Computed values

Na3NiO2 [P42/mnm], NM calculation by r²SCAN (remark: doubtful: it includes the strain energy of another functional's geometry) -> ΔE relative to the ferromagnetic (FM) start 523.2 meV per Ni atom
MnAuZn6 [P4/mmm], ferromagnetic configuration by GGA-PBEsol -> unit-cell parameter a 3.917 Å, c-axis length 7.253 Å, density 9.614 g/cm3, ⟨dNN⟩ 2.643 Å
Cd3Be2S5 [Imm2] by r²SCAN -> harmonic average of the effective mass of holes over crystal directions 0.503 m_e, Voigt–Reuss–Hill shear modulus 28.61 GPa, E_VRH 75.82 GPa, polycrystalline Poisson's ratio ν (Hill average) 0.325, speed of sound (longitudinal, polycrystalline) 5.130 km s⁻¹
Pt2Cu2Mn [R-3m] by GGA-PBEsol (remark: not the ground state) -> elastic tensor component C13 127.8 GPa, elastic tensor component C33 316.7 GPa, elastic tensor component C44 56.84 GPa, maximum site-projected spin moment 3.211 Bohr magnetons, polycrystalline Poisson's ratio ν (Hill average) 0.322, speed of sound (longitudinal, polycrystalline) 4.498 km s⁻¹
Zn3Al2Se6 [R3] by r²SCAN -> heat of formation -0.92 eV/atom
Zn4O3S [I-42m], ε = +1.6% along [110], all other strain components zero by GLLB-SC -> theoretical band gap 2.17 eV
V2W3Sn [Cmmm] by SG4 -> heat of formation 0.18 eV/atom
KPtH3 [P63/mmc] by GGA-PBEsol -> density 5.372 g/cm3, ⟨dNN⟩ 2.020 Å, unit-cell parameter a 5.660 Å, c-axis length 5.285 Å, ⟨d⟩ from the Pt site to its 6 NNs 1.811 Å
H4CuO2Cl2 [Pmna], at 2.5 GPa by PBEsol0 -> net magnetization 0.11 μB per atom
Ni2AgPt4 [Imm2] by GGA-PBEsol -> net magnetization 0.34 μB per atom
LN-type ZnSnO3, -0.75% biaxial strain parallel to (11-20) by PBEsol+D3(BJ) -> theoretical band gap 1.41 eV [experiment: unstrained ZnSnO3 (R3c): band gap 3.4 eV]
Cs5AuO2Te [P4/mmm] by B1WC -> photon energy at which the absorption coefficient reaches 10 μm⁻¹ 3.599 eV, reflectivity at 589 nm 10.26 %, 589 nm refractive index 1.942, optical constant k at λ = 589 nm 0.000, 193 nm refractive index 1.734, optical constant k at λ = 193 nm 1.177
Bi3RuMn2O9 [C2/m] by BLYP -> net magnetization 0.59 μB per atom
LiAuZn2Ge [I4mm] by GGA-PBEsol -> theoretical band gap 0.00 eV
Fr2KScCl6 [Fm-3m] by HSE -> average volume per atom 33.8 A^3/atom
ScGe2BiTe5 [P3m1], -1% biaxial strain in the (0001) plane by rev-vdW-DF2 -> average volume per atom 29.4 A^3/atom
monoclinic WO3 [P21/c] by HSE -> theoretical band gap 2.69 eV [experiment: band gap 2.7 eV (n-type)]
HfTi2C [Cmmm] by MS2 -> reflectivity at 589 nm 51.65 %, 589 nm refractive index 2.586, optical constant k at λ = 589 nm 2.921, 193 nm refractive index 1.468, optical constant k at λ = 193 nm 2.117
ordered NaBr0.5I0.5 [Imma] by WC (remark: doubtful: it includes the strain energy of another functional's geometry) -> energy relative to the R-3m ordering 6.516 meV atom⁻¹
CTe2 [Pa-3] by rev-vdW-DF2 -> Voigt–Reuss–Hill shear modulus 3.13 GPa, E_VRH 8.30 GPa, elastic tensor component C11 11.67 GPa, elastic tensor component C12 6.11 GPa, elastic tensor component C44 3.39 GPa, polycrystalline Poisson's ratio ν (Hill average) 0.326
ordered YAs0.5Sb0.5 [P-3m1] by PET-MAD-S 1.6 (machine-learned potential) -> Voigt–Reuss–Hill shear modulus 45.91 GPa, E_VRH 111.8 GPa, Γ-point frequency of the computational cell's topmost phonon branch 218.4 cm⁻¹, energy relative to the P63/mmc ordering 33.85 meV atom⁻¹, polycrystalline Poisson's ratio ν (Hill average) 0.217, speed of sound (longitudinal, polycrystalline) 4.756 km s⁻¹
C6H18Cr2N12 [R-3] by PBEsol+DMFT -> largest screened d-shell local moment in the paramagnetic phase 3.100 Bohr magnetons, max. d-shell μ_inst 3.255 Bohr magnetons
BaLaC [P4/nmm] by HSE -> mean density of states in a window of roughly ±0.2 eV centred on EF 0.635 states/eV per atom
C6H14N8NiO2 [P21/c] by mTASK -> theoretical band gap 1.97 eV
LuGaO3 [P63/mmc] by HSE06@PBE -> theoretical band gap 4.24 eV
Cr3WTi2C6 [C2/m], -4.5% uniaxial strain along [010] by BEEF-vdW -> net magnetization 0.35 μB per atom
C20Br14N4 [P-1], at 3 GPa by TPSSh -> theoretical band gap 1.82 eV
CuAlTe2 [R3m] by MACE-MPA-0 (machine-learned potential) -> elastic tensor component C44 14.45 GPa, polycrystalline Poisson's ratio ν (Hill average) 0.332, speed of sound (longitudinal, polycrystalline) 3.725 km s⁻¹, transverse elastic wave velocity in the polycrystal 1.870 km s⁻¹, elastic-constant Debye temperature TD 205.1 K [experiment: CuAlTe2 (chalcopyrite, I-42d): Debye temperature 303 K]
C18H14O2Se2 [P-1], -1.5% biaxial strain parallel to (001) by HSE06+D3 -> average volume per atom 10.8 A^3/atom
CuAl3P2S2 [P-4m2] by PBEsol+U+SOC -> elastic-constant Debye temperature TD 455.4 K
C6H15Cl3CuN2O [Pna21], at 1 GPa by B1WC -> theoretical band gap 2.69 eV
hexagonal Ni3In, +3% biaxial strain parallel to (0001) by CHGNet 0.3.0 (machine-learned potential) -> average volume per atom 13.3 A^3/atom